DFT results

formula; symmetry; system; theory; remark; result
TlInTe5; C2; -; PBE+D3(BJ); doubtful: the gap is so narrow that the bands may be inverted; electron effective mass 0.20 m₀
hexagonal VTa2N3; P-6, hexagonal; -; PET-OMAD-S (machine-learned potential); -; lowest optical-branch frequency at the BZ center (negative for an imaginary mode) 160.8 1/cm
rhombohedral ordered In0.5Al0.5N; R3m, rhombohedral; -; RPBE; -; E_f -0.52 eV per atom
hexagonal La2SSe2; P-6m2, hexagonal; -1.2% (10-10) biaxial strain; HSE06@PBE; -; theoretical minimum direct band gap 2.420 eV
trigonal MoNbTaP3; P3m1, trigonal; (0001) plane strained biaxially by +2%, remaining dimensions unchanged; DFT-PBEsol; -; "mean NN distance 2.511 angstrom; shortest bond length from Ta to its first coordination sphere 2.538 angstrom; maximum distance from Ta to its first-shell neighbors 2.543 angstrom"
rhombohedral ordered Sn0.5Ge0.5O2; R-3m, rhombohedral; -; SCAN; -; electron effective mass 0.32 m₀
hexagonal niobium diselenide (NbSe2); P6_3/mmc, hexagonal; at 3 GPa; r2SCAN+rVV10; -; density of states within about 0.2 eV of the Fermi energy 0.850 states/eV per atom
orthorhombic AlGa2P3; C222, orthorhombic; +1.5% (010) biaxial strain; PET-OMAD-S (machine-learned potential); -; "strain-induced change in total energy 3.238 meV atom⁻¹; average in-plane stress (tensile positive) 1.716 GPa"